compound; system; method; remark; result
the aqueous cleavage of the Si-N bond of Si(NHSiH3)2(OH)-NHSiH3 (a cluster model of silicon nitride) by HF with H3PO4; 3 further explicit waters, etchant at 1 mol/L, its parts already together, a second alternative to the lowest path found, associative path; ωB97M-V/SMD//B3LYP-D4; "this method missed its lab check; ωB97M-V's Si-N barriers are far below those from measured etch rates"; Gibbs free energy of activation ΔG‡ at 25 °C for the greatest climb from the reactants or any previously reached minimum 47.4 kJ/mol
aqueous cleavage of the Si-Si bond of SiH-Si at a corner of a ten-atom cage cut from silicon and capped with H, as on a (111) face (a cluster model of silicon) by HF; 3 additional explicit water molecules, 1 M etchant, associative mechanism; PBE0-D3(BJ)/SMD//B3LYP-D4; this method missed its lab check; "Gibbs free energy of activation ΔG‡ at 25 °C for the greatest climb from the reactants or any previously reached minimum 133.2 kJ/mol; log10 of the reaction rate per bond in 1/s from the Eyring equation at 25 °C with 1 M etchant -10.5"
Si–Si bond cleavage in the silicon cluster model SiH(SiH₃)₂-SiH₃ by HF and H₃O⁺ in aqueous solution; 3 additional explicit water molecules, 1 M preassociated etchant, associative pathway; LC-ωPBE-D3(BJ)/SMD//B3LYP-D4; this method missed its lab check; "Gibbs free energy of activation ΔG‡ at 25 °C for the greatest climb from the reactants or any previously reached minimum 162.4 kJ/mol; lg(k/s⁻¹) per bond from Eyring theory at 25 °C and c(preassociated etchant) = 1 mol/L -15.7"
the aqueous cleavage of the Si-N bond of Si(NH2)2F-NHSiH3 (a cluster model of silicon nitride) by HF with HCl; 3 further explicit waters, etchant at 1 mol/L, its parts already together, associative path; r2SCAN-D4/SMD//B3LYP-D4; "this method missed its lab check; probably overstates the barrier, as another protonated group would leave first; ωB97M-V's Si-N barriers are far below those from measured etch rates"; "Gibbs free energy of activation ΔG‡ at 25 °C for the greatest climb from the reactants or any previously reached minimum 29.9 kJ/mol; lg(k/s⁻¹) per bond from Eyring theory at 25 °C and c(preassociated etchant) = 1 mol/L 7.6"
aqueous-phase scission of the silicon–oxygen bond in Si(OH)₃-OSi(OH)₃ (a molecular model for SiO₂) by the HF₂⁻ ion; 3 extra explicit H2O, [etchant] = 1 M, associative alternative to the lowest pathway found; DLPNO-CCSD(T)/CBS//B3LYP-D4 plus ωB97M-V/SMD solvation; this method missed its lab check; Gibbs free energy of activation ΔG‡ at 25 °C for the greatest climb from the reactants or any previously reached minimum 51.6 kJ/mol
aqueous cleavage of the Si-O bond of Si(OH)2-O in the ring Si(OH)2O(Si(OH)2O)2 (a cluster model of strained SiO2) by F⁻; 3 additional explicit water molecules, 1 M etchant, associative mechanism; ωB97M-V/C-PCM//B3LYP-D4; this method missed its lab check; "Gibbs free energy of activation ΔG‡ at 25 °C for the greatest climb from the reactants or any previously reached minimum 48.6 kJ/mol; log10 of the reaction rate per bond in 1/s from the Eyring equation at 25 °C with 1 M etchant 4.3"
reaction of HF₂⁻(aq) with the low-k SiOCH model cluster Si(CH₃)₂(OH)-OH that cleaves the Si–O bond; 3 additional explicit water molecules, 1 M etchant, associative mechanism; LC-ωPBE-D3(BJ)/SMD//B3LYP-D4; this method missed its lab check; "Gibbs free energy of activation ΔG‡ at 25 °C for the greatest climb from the reactants or any previously reached minimum 69.1 kJ/mol; log10 of the reaction rate per bond in 1/s from the Eyring equation at 25 °C with 1 M etchant 0.7"
Zr-N scission by HF₂⁻ at an oxidized Zr nitride surface (aqueous, cluster model Zr(OH)₃-NHZr(OH)₃); pathway with the entering group first bound to the metal, at 1 M etchant with 3 more explicit waters; PBE0-D3(BJ)/SMD//B3LYP-D4; "this method missed its lab check; rough, as its top isn't a saddle; the metal has fewer neighbors than in many solids, so may react far more easily than its film; the metal may hold too few waters; ωB97M-V's barriers on metals are below measured ones; forms with a further bridge, which can be much lower, were left out"; "Gibbs free energy of activation ΔG‡ at 25 °C for the greatest climb from the reactants or any previously reached minimum 55.7 kJ/mol; log10 of the reaction rate per bond in 1/s from the Eyring equation at 25 °C with 1 M etchant 3.0"
Si-Si bond breaking in Si(OSiH₃)₃-SiH₃ (cluster model of Si with a native oxide overlayer, etchant: OH⁻, solvent: water); 3 additional explicit water molecules, 1 M etchant, associative mechanism; ωB97M-V/SMD//B3LYP-D4; this method missed its lab check; "Gibbs free energy of activation ΔG‡ at 25 °C for the greatest climb from the reactants or any previously reached minimum 42.5 kJ/mol; log10 of the reaction rate per bond in 1/s from the Eyring equation at 25 °C with 1 M etchant 5.3; log10 of the bimolecular Eyring rate constant per bond (L mol⁻¹ s⁻¹, 25 °C, dilute limit) 5.3"
aqueous cleavage of the Si-O bond of Si(CH3)3-OSi(OH)3 (a cluster model of a silylated oxide or low-k film) by water (helped by H2PO4⁻); 3 additional explicit water molecules, 1 M etchant, direct pathway without adduct formation; ωB97M-V/SMD//B3LYP-D4; this method missed its lab check; "Gibbs free energy of activation ΔG‡ at 25 °C for the greatest climb from the reactants or any previously reached minimum 107.5 kJ/mol; log10 of the reaction rate per bond in 1/s from the Eyring equation at 25 °C with 1 M etchant -6.0; log10 of the bimolecular Eyring rate constant per bond (L mol⁻¹ s⁻¹, 25 °C, dilute limit) -6.0"
splitting of SiCl₃-Cl at the Si-Cl bond by F⁻ under aqueous conditions; 3 additional explicit water molecules, 1 M etchant, associative mechanism; LC-ωPBE-D3(BJ)/SMD//B3LYP-D4; "this method missed its lab check; rough, as its top isn't a saddle"; "Gibbs free energy of activation ΔG‡ at 25 °C for the greatest climb from the reactants or any previously reached minimum 45.2 kJ/mol; log10 of the reaction rate per bond in 1/s from the Eyring equation at 25 °C with 1 M etchant 4.9"
aqueous cleavage of the Si-O bond of Si(OSi(OH)3)2F-OSi(OH)3 (a cluster model of SiO2) by F⁻; 3 additional explicit water molecules, 1 M etchant, associative mechanism; r2SCAN-D4/SMD//B3LYP-D4; this method missed its lab check; "Gibbs free energy of activation ΔG‡ at 25 °C for the greatest climb from the reactants or any previously reached minimum 73.1 kJ/mol; log10 of the reaction rate per bond in 1/s from the Eyring equation at 25 °C with 1 M etchant 0.0"
hydrolysis of the Ge–N bond by liquid water in the Ge(OH)₃-NHGe(OH)₃ cluster model of an oxidized germanium nitride surface; microsolvated by 3 additional waters, in pure water, associative channel, not the lowest located; ωB97M-V/SMD//B3LYP-D4; this method missed its lab check; Gibbs free energy of activation ΔG‡ at 25 °C for the greatest climb from the reactants or any previously reached minimum 65.1 kJ/mol
the aqueous oxidation of the Si-Si bond of SiH2(OH)-SiH2F (a cluster model of silicon) by peracetic acid; 3 further explicit waters, etchant at 1 mol/L, an alternative to the lowest path found, multistep oxidation; r2SCAN-D4/SMD//B3LYP-D4; this method missed its lab check; Gibbs free energy of activation ΔG‡ at 25 °C for the greatest climb from the reactants or any previously reached minimum 43.1 kJ/mol
cleavage of the Ge–H bond in the SiGe cluster model Ge(SiH₃)F₂-H by aqueous F⁻; 3 additional explicit water molecules, 1 M etchant, associative mechanism; r2SCAN-D4/SMD//B3LYP-D4; "this method missed its lab check; ωB97M-V's barriers for Ge and SiGe are far above those from measured etch rates"; "Gibbs free energy of activation ΔG‡ at 25 °C for the greatest climb from the reactants or any previously reached minimum 105.0 kJ/mol; log10 of the reaction rate per bond in 1/s from the Eyring equation at 25 °C with 1 M etchant -5.6"
breaking of the Si-O bond in a cluster model of SiO₂, Si(OSiH₃)(OH)₂-OSiH₃, on reaction with HF in the aqueous phase; 1 further explicit water, etchant at 1 mol/L, an alternative to the lowest path found, associative path; PBE0-D3(BJ)/SMD//B3LYP-D4; this method missed its lab check; Gibbs free energy of activation ΔG‡ at 25 °C for the greatest climb from the reactants or any previously reached minimum 86.8 kJ/mol